DFT results

(112) Mg₅Bi₂Se₂ surface in I4̄2d, #122 by r2SCAN+rVV10 (remark: perhaps lowered by a distortion) -> specific surface energy 0.59 J m-2
Ag2CdSiO4 in Pmn21 by HSE06 -> calculated minimum direct band gap 1.90 eV
Cs₆K₆Ge₈Ta₆Si₄O₄₅ in C2, #5 by r²SCAN -> rigidity modulus 25 GPa, Young's modulus 65 GPa
TiW₂C₂ in R3̄m, #166 by r²SCAN -> formation enthalpy -0.45 eV/atom
RbNaCa₂I₆ in C2/m, #12 by r2SCAN+rVV10 -> bulk modulus 13 GPa
AgAu2TaTe4 in P-42c by r2SCAN+rVV10 -> volume 30.5 Å³ per atom
Ge5Te2S8 in I-4 by r²SCAN -> density 3.60 g cm⁻³, energy relative to the most stable decomposition products 30 meV/atom, atomization energy per atom 3.47 eV/atom
Na₇MgScGe₄Se₁₂ in P2, #3 by HSE06 -> calculated energy band gap 2.91 eV
GdYGa₁₈B₄N₂₄ in P1, #1 by r²SCAN (remark: the magnetic order is undecided) -> net magnetization 0.15 μ_B/atom
NaSr₄Ni₆Zn₂Si in P3̄m1, #164 by r2SCAN+rVV10 -> bulk modulus 40 GPa
TlCuMg₁₇Cd₅S₂₄ in P1, #1 by r2SCANh -> calculated energy band gap 1.65 eV
BiCu₂SbSe₄ in Pmn2₁, #31 by r2SCAN+D4 -> formation enthalpy -0.27 eV/atom
NiRuSb₆ in Pn3̄, #201 by r²SCAN -> formation enthalpy -0.22 eV/atom
(314̄) Al₂SiO₅ surface in C2/c, #15 by r²SCAN -> specific surface energy 1.56 J m-2
Zr₄MoC₅ in I4/m, #87 by r²SCAN -> calculated energy band gap 0.00 eV
Sr7LaFeNb15O48 in P1 by r²SCAN -> rigidity modulus 66 GPa, Young's modulus 168 GPa